First-principles data

## 2×1 dimer-reconstructed (100) face of Si$_{0.5}$Ge$_{0.5}$, with one Cl bonded to each dimer atom, once it has adsorbed 6.5 × 10¹⁴ O cm⁻², reaction H2O(g) → O(surface) + H2(g), 1.23 nm² cell
HSE06//r²SCAN+rVV10 results
remark: r2SCAN+rVV10 missed its lab check on metals; a rebuilt layer, which a real surface needn't reach; one random arrangement of the alloy
mean reaction energy (from zero up to this coverage): -1.31 eV

## gaseous MoCp2(OH)2, name: bis(cyclopentadienyl)dihydroxomolybdenum
G0W0@ωB97X-D3(BJ)//ωB97X-D3(BJ) results
remark: not checked against measurements
binding energy of occupied level 13 (counted from the highest, with levels of like energy grouped): 14.1 eV
binding energy of occupied level 14 (counted from the highest, with levels of like energy grouped): 14.2 eV
binding energy of occupied level 15 (counted from the highest, with levels of like energy grouped): 14.9 eV
binding energy of occupied level 16 (counted from the highest, with levels of like energy grouped): 17.8 eV
binding energy of occupied level 17 (counted from the highest, with levels of like energy grouped): 18.1 eV
binding energy of occupied level 18 (counted from the highest, with levels of like energy grouped): 18.6 eV

## HCHO(ads) → CH$_2$(ads) + O(ads) on Ir(111) with 1.9 nm⁻² of preadsorbed hexafluoroacetylacetonate, 1.61 nm² cell, hfac: hexafluoroacetylacetonate
optB88-vdW//rev-vdW-DF2 results
remark: the same calculation in rev-vdW-DF2 missed its lab check on clean surfaces' barriers; the clean surface's cell may differ in width
energy of the transition state less that on the clean surface, both relative to the gas: 0.24 eV

## InN (indium nitride), Pt incorporated on the In sublattice
r2SCAN meta-GGA results
Bader charge of the Pt atom (defect charge +3): 1.17 e
Bader charge of the Pt atom (defect charge +2): 1.05 e

## hydroxylated α-cristobalite SiO$_2$(101) (single silanols, 4.9 OH/nm²), reaction Si-O-H* + SiH(NMe2)3 → Si-O-SiH(NMe2)2* + HNMe2 (next cycle's ligand exchange; following O-H* + SiCl4 → O-SiCl3* + HCl and then O-SiCl3* + H2O → O-SiCl2(OH)* + HCl and then O-SiCl2(OH)* + H2O → O-SiCl(OH)2* + HCl and then O-SiCl(OH)2* + H2O → O-Si(OH)3* + HCl; the grafted Si is bonded to one O of the surface), 1.63 nm² cell
r²SCAN+rVV10 results
remark: not checked against measurements
adsorption energy before reaction (negative if bound): -1.20 eV
reaction energy (from the separated reactants to the separated products): -0.96 eV
reaction energy (from the separated reactants to the separated products, at the best site found): -1.17 eV
reaction energy (from the separated reactants to the adsorbed products, before desorption): -1.25 eV
desorption energy of the gaseous product: 0.29 eV

## bare AlN(10-10), N atom (in C2H6N; bonded to 2 C, and to 2 Al of the surface) of reacted Ta(NMe2)5 (split into C8H24N4Ta (on Al and N) and C2H6N (on Al)), coverage 0.59 per nm²
PBEsol ΔSCF on r²SCAN+rVV10 geometries results
remark: not checked against measurements; other products may be lower
core-level N 1s binding-energy shift (relative to N bonded to 2 C and Ta in gaseous Ta(NMe2)5, a mean over 5 such atoms): 0.19 eV

## reaction Cu(CF3C(O)CC(CF3)O)(hfac)* → Cu(hfac)* + CF3C(O)CC(CF3)O* on Al/Cu-terminated θ-CuAl2(101), hfac: hexafluoroacetylacetonate
harmonic transition-state theory on optB88-vdW//rev-vdW-DF2 results
remark: the same calculation in rev-vdW-DF2 missed its lab check on barriers; the surface itself rearranges
log10 of the forward rate constant in s⁻¹ (200 °C): 9.5
log10 of the forward rate constant in s⁻¹ (300 °C): 10.1
log10 of the forward rate constant in s⁻¹ (400 °C): 10.5

## clean (100) surface of TiN, C atom (in C4H10N; bonded to 3 H and C; one of 2 alike) of the adsorbed product of the step SiH2(NEt2)2 → SiH2(NEt2)* + NEt2*, coverage 0.86 per nm²
r²SCAN ΔSCF on r²SCAN+rVV10 geometries results
remark: not checked against measurements; the program warned about the relaxation's electronic state; the product may have lower forms; the hole is probably overscreened in this small cell
core-level C 1s binding-energy shift (relative to C bonded to 3 H and C in gaseous SiH2(NEt2)2, after adding the adsorbate-free surface's work function): -1.67 eV
final-state (screening) part of the C 1s shift (relative to C bonded to 3 H and C in gaseous SiH2(NEt2)2, after adding the adsorbate-free surface's work function): -1.73 eV